DFT results

1. BaB₂SiSe₆ in #1, neutral v_Se (site 1 of 6), simulation box of 30 atoms: DFT-r2SCAN mean outward NN displacement Δr around the defect 0.013 Å, maximum atomic displacement in the host lattice 0.494 Å